Computed values

| compound | method | remark | upper bound on log10(k∞/s⁻¹) at 200 °C | upper bound on log10(k∞/s⁻¹) at 300 °C | upper bound on log10(k∞/s⁻¹) at 400 °C |
|---|---|---|---|---|---|
| gas-phase reaction Si(OMe)3(OtBu) → Si(OMe)3 + OtBu | a collision-limit estimate on ωB97M(2)//PBE0-D3(BJ) | not checked against measurements | -38.1 | -27.9 | -20.7 |